First-principles data

crystal	symmetry	theory	number of electrons in occupied 5d states per Hf atom	occupied Hf 5d band centre relative to E$_{F}$ [eV]	number of electrons in occupied 3d states per Ti atom	occupied Ti 3d band centre relative to E$_{F}$ [eV]	number of electrons in occupied 3d states per Ni atom	occupied Ni 3d band centre relative to E$_{F}$ [eV]
ordered Hf$_{0.5}$Ti$_{0.5}$Ni$_{2}$	F-43m	DFT (r2SCAN)	3.2	-2.90	2.8	-2.23	8.8	-2.42